{"formula": "MnSiO3 clinopyroxene", "case": "neutral V_{O}, site 4e at 0.38 0.01 0.22, O-rich", "xc": "r2SCAN+U", "formation energy E_f [eV]": 5.78}
{"formula": "ErRh3B", "sg": "Pm-3m", "case": "neutral Rh vacancy, Rh-rich", "xc": "DFT (r2SCAN)", "formation energy E_f [eV]": 1.26}
{"formula": "Y3ScO6", "sg": "R-3, #148", "case": "neutral V_{Sc}, site 3a at 0 0 0, Sc-rich", "xc": "DFT (r2SCAN)", "formation energy E_f [eV]": 14.25}
{"formula": "ScNi2Si2", "sg": "I4/mmm, #139", "case": "neutral V_{Ni}, Ni-rich", "xc": "DFT (r2SCAN)", "formation energy E_f [eV]": 1.47}
{"formula": "Fe5B2P", "sg": "I4/mcm", "case": "neutral B vacancy, B-rich", "xc": "DFT (r2SCAN)", "formation energy E_f [eV]": 1.10}
{"formula": "Sc6TeO12", "sg": "R-3", "case": "neutral Te vacancy, Te-rich", "xc": "DFT (r2SCAN)", "formation energy E_f [eV]": 11.14}
{"formula": "BiNi2BP2O10", "sg": "P21/m", "case": "neutral B vacancy, B-rich", "xc": "r2SCAN+U", "formation energy E_f [eV]": 10.58}
{"formula": "LaRh3Si2", "sg": "Imma, #74", "case": "neutral V_{Si}, Si-rich", "xc": "DFT (r2SCAN)", "formation energy E_f [eV]": 3.25}